Simulation summary

PtTe2Cl6 (space group P-1); HSE06 with spin-orbit coupling; ΔEg (smallest vertical gap minus band gap, HSE06 with SOC): 0.36 eV; HSE06 energy gap without minus with spin-orbit interaction: -0.01 eV
BaMg2Sb2 (space group P-3m1); HSE06 with spin-orbit coupling; ΔEg (smallest vertical gap minus band gap, HSE06 with SOC): 0.79 eV; HSE06 energy gap without minus with spin-orbit interaction: 0.23 eV
Mg3InGaO6 (space group R3m); HSE06 with spin-orbit coupling; ΔEg (smallest vertical gap minus band gap, HSE06 with SOC): 0.09 eV; HSE06 energy gap without minus with spin-orbit interaction: 0.00 eV
Sb3AsS6 (space group Pmc21); HSE06 with spin-orbit coupling; ΔEg (smallest vertical gap minus band gap, HSE06 with SOC): 0.03 eV; HSE06 energy gap without minus with spin-orbit interaction: 0.02 eV
BaAlBO4 (space group Cm); HSE06 with spin-orbit coupling; ΔEg (smallest vertical gap minus band gap, HSE06 with SOC): 0.04 eV; HSE06 energy gap without minus with spin-orbit interaction: 0.00 eV
PtS2 (space group P-3m1); HSE06 with spin-orbit coupling; ΔEg (smallest vertical gap minus band gap, HSE06 with SOC): 0.77 eV; HSE06 energy gap without minus with spin-orbit interaction: -0.07 eV
ordered In0.5Ga0.5As0.5P0.5 (space group R3m); HSE06 with spin-orbit coupling; ΔEg (smallest vertical gap minus band gap, HSE06 with SOC): 0.00 eV; HSE06 energy gap without minus with spin-orbit interaction: 0.12 eV
Cu2HgSiTe2Se2 (space group C2); HSE06 with spin-orbit coupling; ΔEg (smallest vertical gap minus band gap, HSE06 with SOC): 0.00 eV; HSE06 energy gap without minus with spin-orbit interaction: 0.11 eV